First-principles data

cuprite Cu2O, sulfur interstitial defect (S_i), in the lowest form on its migration path
functional: DD-r2SCAN
remark: a rival form or path lies close; the supercell may bias an open shell's anisotropy; depends on the cell's size; not checked against measurements
lowest principal value of the force dipole tensor at defect charge q = 0 (positive when it dilates the crystal): 13.8 eV
second-largest principal component of the elastic dipole tensor for charge state 0 (positive if the defect expands the lattice): 15.6 eV
maximum eigenvalue of the elastic dipole tensor Pij for q = 0 (positive = expansive): 17.0 eV

nitrided SiO2 film on a 4H-SiC(11-20) substrate, Si atom (bonded to 1 H at 1.83 Å and 4 C at 1.89 to 1.94 Å; bonded to the added H; 3.8 Å into the 4H-SiC from the interface) at interstitial H (charge -1; 3.7 Å into the 4H-SiC from the interface) in a stack
functional: PBEsol ΔSCF on HSE06 geometries
remark: atoms' shifts narrowly missed their lab check; one small model of the interface; the frozen core made Si's shifts 12% too large in test molecules
Si 2p XPS chemical shift from the mean binding energy in the defect-free 4H-SiC interior: -0.52 eV
Si 2p core-level shift in the initial-state approximation, relative to the average for atoms inside the 4H-SiC in the absence of the defect: -0.50 eV
final-state shift ΔE_final(Si 2p) vs. the mean line inside defect-free 4H-SiC: -0.02 eV

ferroelectric Pca2_1 HfO2(001) film sandwiched between Ti-terminated TiN(111) electrodes under short-circuit conditions, 8 cation planes thick, rock-salt TiN strained to fit the film, abrupt single-domain model, polarization counted from cubic fluorite, with 1/2 O removed for each outermost cation at its top interface, polarized away from the top interface
functional: RPBE on r2SCAN+rVV10 geometries
remark: not checked against measurements
Δ(E_CBM − EF) at the top interface relative to the stoichiometric termination: 0.08 eV

GaP (F-43m) with Be on 6.25% of the Ga sites (1.5×10²¹ cm⁻³), periodic array of neutral dopants, at the undoped r2SCAN lattice, no spin-orbit coupling
functional: HSE06 on r2SCAN geometries
remark: this method missed its lab check
calculated doped-minus-undoped band gap difference using the host-like band edges: -0.028 eV

F ligand detachment on Al-terminated NiAl(100) (Al(CH3CH(CH2)CH3)F → Al(CH3CH(CH2)CH3) + F, all species adsorbed)
functional: harmonic transition-state theory on RPBE//rev-vdW-DF2
lg(k_fwd/s⁻¹) at 200 °C: 9.4
lg(k_fwd/s⁻¹) at 300 °C: 10.0
lg(k_fwd/s⁻¹) at 400 °C: 10.4
log10(k_rev/s⁻¹) at 300 °C, per site at unit coverages: 5.0

monoclinic Ga2O3, magnesium-hafnium pair (Mg_Ga–Hf_Ga), charge +1, spin 1/2, on the Ga site with 6 O at a mean 2.00 Å and the Ga site with 6 O at a mean 2.00 Å, about C1 symmetry, nucleus: Ga with 4 O at 1.81 to 1.92 Å, 1.92 Å from the atom with the most spin
functional: HSE
remark: the isotropic part lacks core polarization
gallium-69 contact hyperfine constant: -75.4 MHz
axial hyperfine coupling constant b of ⁶⁹Ga (with A∥ = a + 2b): 2.09 MHz

single Rh adatom on a pseudomorphic Rh bilayer on the Cu(111) surface
functional: transition-state theory on PBEsol
remark: not checked against measurements; a lower route may have been missed; the adatom is partly embedded, or the surface buckles under it; probably depends on the cell's size; the added element's arrangement is assumed; the prefactor is assumed, and may be tenfold off
surface-diffusion hop rate per path, lowest-barrier direction, 25 °C: 48000 s⁻¹
surface-diffusion hop rate per path, lowest-barrier direction, 100 °C: 2.6e+06 s⁻¹
surface-diffusion hop rate per path, lowest-barrier direction, 250 °C: 2.6e+08 s⁻¹
surface-diffusion hop rate per path, lowest-barrier direction, 400 °C: 3.6e+09 s⁻¹

GeO2 glass, one He atom, at one cell's lowest site, centred 3.1 Å from the nearest atom of the undisturbed glass, closest contact He to O 3.09 Å
functional: PBE0-D3(BJ) on r2SCAN+rVV10 geometries
remark: not checked against measurements; a learned potential made the glass
incorporation energy relative to the isolated gas species (negative if bound): -0.03 eV

surface reaction SiCH3* + H* → CH4* + Si* on the Co/Si-terminated CoSi2(110) surface
functional: harmonic transition-state theory on r2SCAN+rVV10//rev-vdW-DF2
remark: the same calculation in rev-vdW-DF2 missed its lab check on barriers
log10(kf/s⁻¹) at 200 °C, per site at unit coverages: -10.9
log10(kf/s⁻¹) at 300 °C, per site at unit coverages: -6.7
log10(kf/s⁻¹) at 400 °C, per site at unit coverages: -3.7
log10(k_rev/s⁻¹) at 300 °C, per site at unit coverages: -0.8

amorphous InGaZnO4 with 6.9 OH per nm², band of the umbrella of CH3 bonded to Sn (2 modes per cell) at the reacting site after the step O-SnMe3* + H2O → O-SnMe2(OH)* + CH4 (earlier: SnMe4 binds at O-H and loses Me as CH4), 1.2 nm² cell
functional: rev-vdW-DF2
remark: such values missed their lab check in r2SCAN+rVV10; one small patch, and a learned potential made the glass; the product may have lower forms
harmonic vibrational frequency (intensity-weighted average): 1167 cm^-1

hydroxylated α-cristobalite SiO2(101) (single silanols, 4.9 OH/nm²), reaction O-Ge(OMe)3* + Te(SiMe3)2 → O-Ge(OMe)2(Te(SiMe3))* + SiMe3(OMe) (ligand swap with a co-reactant; following O-H* + Ge(OMe)4 → O-Ge(OMe)3* + MeOH; the grafted Ge is bonded to one O of the surface), 1.63 nm² cell
functional: r2SCAN+rVV10
saddle-point distance R(Ge···Te) of the bond formed in the reaction: 2.66 Å
saddle-point distance R(Si···O) of the bond formed in the reaction: 2.04 Å
saddle-point distance R(Te···Si) of the bond broken in the reaction: 2.74 Å
saddle-point distance R(Ge···O) of the bond broken in the reaction: 1.96 Å

oxygen vacancy (V_O) close to the interface between amorphous La2O3 and amorphous SiO2, 4.6 Å into the amorphous SiO2 from interface 2, at a site bonded to 2 Si, Fermi level at the VBM of amorphous La2O3, against O2 molecules
functional: HSE
remark: one site in one model; not checked against measurements
formation energy, charge state 0: 5.09 eV
formation energy, charge state -1: 9.76 eV
formation energy, charge state -2: 14.19 eV